Compound; System; Method; Remark; Result
aqueous Al(OH)2(H2O)-PH2 + H3PO4 reaction (Al–P cleavage, AlP cluster model); pathway with the entering group first bound to the metal, at 1 M etchant with 3 more explicit waters; LC-ωPBE-D3(BJ)/SMD//B3LYP-D4; "this method missed its lab check; the metal has fewer neighbors than in many solids, so may react far more easily than its film; the metal may hold too few waters; ωB97M-V's barriers on metals are below measured ones"; "Gibbs energy barrier at 25 °C (largest rise from the reactants or any minimum reached first) 21.9 kJ/mol; log10 of the Eyring rate per bond in s⁻¹ (25 °C, 1 mol/L of etchant) 8.9"
the aqueous cleavage of the Si-N bond of SiF3-N(CH3)SiH3 (a cluster model of SiCN) by acid hydrolysis with H3O⁺; 3 further explicit waters, etchant at 1 mol/L, associative path; ωB97M-V/C-PCM//B3LYP-D4; "this method missed its lab check; ωB97M-V's Si-N barriers are far below those from measured etch rates"; "Gibbs energy barrier at 25 °C (largest rise from the reactants or any minimum reached first) 74.0 kJ/mol; log10 of the Eyring rate per bond in s⁻¹ (25 °C, 1 mol/L of etchant) -0.2"
H2O2/NH3 oxidation of the Si-H bond in the SiGe cluster model Si(GeH3)3-H, in water; 3 extra explicit H2O, preassociated etchant at 1 mol/L, multistep oxidation; r2SCAN-D4/SMD//B3LYP-D4; this method missed its lab check; "Gibbs energy barrier at 25 °C (largest rise from the reactants or any minimum reached first) 68.1 kJ/mol; log10 of the Eyring rate per bond in s⁻¹ (25 °C, 1 mol/L of preassociated etchant) 0.9"
oxidation of the Si–H bond in the SiGe cluster model Si(GeH3)F2–H by HO2⁻ in water; stepwise oxidation mechanism, 3 additional explicit waters, etchant concentration 1 mol/L; LC-ωPBE-D3(BJ)/SMD//B3LYP-D4; this method missed its lab check; "Gibbs energy barrier at 25 °C (largest rise from the reactants or any minimum reached first, even off the path) 98.4 kJ/mol; log10 of the Eyring rate per bond in s⁻¹ (25 °C, 1 mol/L of etchant) -4.5"
aqueous cleavage of the Si-C bond of SiF3-CH2NH2 (a cluster model of a low-k film, as made or after a plasma) by OH⁻; microsolvated by 3 extra waters, 1 mol/L etchant, associative route, not the most favorable path found; LC-ωPBE-D3(BJ)/SMD//B3LYP-D4; this method missed its lab check; Gibbs energy barrier at 25 °C (largest rise from the reactants or any minimum reached first) 139.5 kJ/mol
the aqueous cleavage of the Si-N bond of Si(NH2)2F-NH2 (a cluster model of silicon nitride) by water (helped by H3PO4); 3 further explicit waters, etchant at 1 mol/L, an alternative to the lowest path found, associative path; r2SCAN-D4/SMD//B3LYP-D4; "this method missed its lab check; ωB97M-V's Si-N barriers are far below those from measured etch rates"; Gibbs energy barrier at 25 °C (largest rise from the reactants or any minimum reached first) 51.6 kJ/mol
cleavage of the Si–N bond of the silicon nitride cluster model SiF3-NHSiH3 by HF in aqueous solution; microsolvated by 2 extra waters, 1 mol/L etchant, associative route; r2SCAN-D4/SMD//B3LYP-D4; "this method missed its lab check; rough, as its top isn't a saddle; ωB97M-V's Si-N barriers are far below those from measured etch rates"; "Gibbs energy barrier at 25 °C (largest rise from the reactants or any minimum reached first) 41.5 kJ/mol; log10 of the Eyring rate per bond in s⁻¹ (25 °C, 1 mol/L of etchant) 5.5"
Si–Ge bond oxidation by peracetic acid in water (Si(GeH3)(SiH3)(OH)–GeH3 cluster model of SiGe); 3 additional H2O treated explicitly, etchant at 1 mol dm⁻³, oxidation in one elementary step as an alternative to the lowest route found; LC-ωPBE-D3(BJ)/SMD//B3LYP-D4; "this method missed its lab check; a structure keeps a stray imaginary mode; ωB97M-V's barriers for Ge and SiGe are far above those from measured etch rates"; Gibbs energy barrier at 25 °C (largest rise from the reactants or any minimum reached first) 114.4 kJ/mol
the aqueous cleavage of the Ge-O bond of Ge(OH)F2-OSiH3 (a cluster model of SiGe's oxide) by water; 3 further explicit waters, in pure water, a second alternative to the lowest path found, associative path; r2SCAN-D4/SMD//B3LYP-D4; "this method missed its lab check; rough, as a constrained structure stands in for a saddle"; Gibbs energy barrier at 25 °C (largest rise from the reactants or any minimum reached first) 40.8 kJ/mol
reaction in which H2O2 keeps its own O–O bond while splitting the Zr–O bond of Zr(OSiH3)2(OH)–OSiH3 (a cluster model of zirconium silicate) in water; pathway with the entering group first bound to the metal, at 1 M etchant with 3 more explicit waters; PBE0-D3(BJ)/SMD//B3LYP-D4; "this method missed its lab check; the metal has fewer neighbors than in many solids, so may react far more easily than its film; the metal may hold too few waters; ωB97M-V's barriers on metals are below measured ones; forms with a further bridge, which can be much lower, were left out"; "Gibbs energy barrier at 25 °C (largest rise from the reactants or any minimum reached first) 29.2 kJ/mol; log10 of the Eyring rate per bond in s⁻¹ (25 °C, 1 mol/L of etchant) 7.7"
Si–Ge bond oxidation by aqueous H2O2/NH3 in the SiH(GeH3)2-GeH3 cluster model of SiGe; 3 extra explicit H2O, preassociated etchant at 1 mol/L, multistep oxidation; LC-ωPBE-D3(BJ)/SMD//B3LYP-D4; "this method missed its lab check; ωB97M-V's barriers for Ge and SiGe are far above those from measured etch rates"; "Gibbs energy barrier at 25 °C (largest rise from the reactants or any minimum reached first) 106.6 kJ/mol; log10 of the Eyring rate per bond in s⁻¹ (25 °C, 1 mol/L of preassociated etchant) -5.9"
wet-etch step in which aqueous HF2⁻ breaks the Sc-O bond of the Sc2O3 cluster model ScCl2(H2O)-OSc(OH)2(H2O); pathway with the entering group first bound to the metal, at 1 M etchant with 3 more explicit waters; ωB97M-V/SMD//B3LYP-D4; "this method missed its lab check; the metal has fewer neighbors than in many solids, so may react far more easily than its film; the metal may hold too few waters; ωB97M-V's barriers on metals are below measured ones; forms with a further bridge, which can be much lower, were left out"; "Gibbs energy barrier at 25 °C (largest rise from the reactants or any minimum reached first) 54.9 kJ/mol; log10 of the Eyring rate per bond in s⁻¹ (25 °C, 1 mol/L of etchant) 3.2"
aqueous-phase rupture of the Si–Ge linkage in Si(OH)3-GeH3, a cluster mimicking SiGe, by OH⁻ in the presence of N(CH3)4⁺; explicit solvation by 3 extra waters, 1 molar etchant in preassociated form, associative channel; ωB97M-V/C-PCM//B3LYP-D4; "this method missed its lab check; ωB97M-V's barriers for Ge and SiGe are far above those from measured etch rates"; "Gibbs energy barrier at 25 °C (largest rise from the reactants or any minimum reached first) 63.1 kJ/mol; log10 of the Eyring rate per bond in s⁻¹ (25 °C, 1 mol/L of preassociated etchant) 1.7"
HF-induced splitting of Ge(SiH3)2(OH)-SiH3 (SiGe model cluster) at its Ge–Si bond with H3O⁺ as co-reactant under aqueous conditions; reactants plus 3 explicit H2O, preformed etchant complex conc. 1 M, direct non-adduct route; ωB97M-V/C-PCM//B3LYP-D4; "this method missed its lab check; ωB97M-V's barriers for Ge and SiGe are far above those from measured etch rates"; "Gibbs energy barrier at 25 °C (largest rise from the reactants or any minimum reached first) 171.1 kJ/mol; log10 of the Eyring rate per bond in s⁻¹ (25 °C, 1 mol/L of preassociated etchant) -17.2"
the aqueous cleavage of the Si-H bond of Si(OH)-H on an edge of a ten-atom cage cut from silicon and capped with H, as on a (100) face (a cluster model of silicon) by HF2⁻ with NH4⁺; 3 further explicit waters, etchant at 1 mol/L, its parts already together, an alternative to the lowest path found, associative path; ωB97M-V/SMD//B3LYP-D4; "this method missed its lab check; rough, as a constrained structure stands in for a saddle"; Gibbs energy barrier at 25 °C (largest rise from the reactants or any minimum reached first) 99.4 kJ/mol
aqueous reaction Al(OH)2(H2O)-OSi(OH)3 + H3PO4 (Al–O cleavage, Al silicate cluster model); pathway with the entering group first bound to the metal, at 1 M etchant with 3 more explicit waters; ωB97M-V/SMD//B3LYP-D4; "this method missed its lab check; the metal has fewer neighbors than in many solids, so may react far more easily than its film; the metal may hold too few waters; ωB97M-V's barriers on metals are below measured ones; forms with a further bridge, which can be much lower, were left out"; "Gibbs energy barrier at 25 °C (largest rise from the reactants or any minimum reached first) 45.9 kJ/mol; log10 of the Eyring rate per bond in s⁻¹ (25 °C, 1 mol/L of etchant) 4.8"